{"formula": "Ba₂HfO₄", "sg": "No. 139", "case": "neutral Cuᵢ, supercell of 35 atoms", "xc": "PBE", "net spin moment of the cell [μB]": 1, "largest spin moment on one atom [μB]": 0.242}
{"formula": "In₃Al₃PAs₅", "sg": "No. 156", "case": "neutral As_In (site 3 of 3), pure-element reservoirs, 36-atom supercell", "xc": "PET-OMat-S (machine-learned potential)", "formation energy [eV]": 1.39}